With r²SCAN, we obtain for a pair of substitutional zinc (replacing copper) and interstitial carbon atoms in copper (Cu) (space group Fm3̄m) (108-site supercell, 2.03 Å apart, sharing 4 host neighbours, C beside 5 Cu) a relaxation volume difference ΔΩ_rel (pair minus sum of isolated defects) of 0.4 Å3, a largest displacement among the host lattice atoms of 0.17 angstrom, a QTAIM atomic charge q(Zn) of 0.41 e, a minimum Zn-Cu distance of 2.46 angstrom, an offset Δr(Zn) from the lattice site of 0.18 angstrom and a QTAIM atomic charge q(C) of -1.01 e.